| Formula | Case | Theory | Remark | ε(+1/0) − E_VBM(β-Ga2O3) [eV] |
|---|---|---|---|---|
| O monovacancy close to the am-Al2O3/beta-Ga2O3(-201) heterointerface | 0.8 Å into the β-Ga2O3 from interface 2, at a site bonded to 3 Ga | HISS | one site in one model; a metastable level in HSE06; the same calculation in HSE06 missed its lab check | 3.46 |